Calculations on Ca2Si2AsP2Br3 in No. 8 with PBE0 (remark: doubtful: it includes the strain energy of another functional's geometry) yield an energy of mixing from Ca2Si2As3Br3 and Ca2Si2P3Br3 in the Cm structure of -1.398 meV/atom.